Simulation summary

## Cu₁₁Au₇Si₂ (P4/mmm, tetragonal), (001)-oriented surface
r2SCAN meta-GGA results
surface energy per unit area: 0.97 J/m²

## CuMg₂InSe₄ (Cm, monoclinic), (201̄)-oriented surface
r2SCAN+rVV10 results
surface energy per unit area: 0.55 J/m²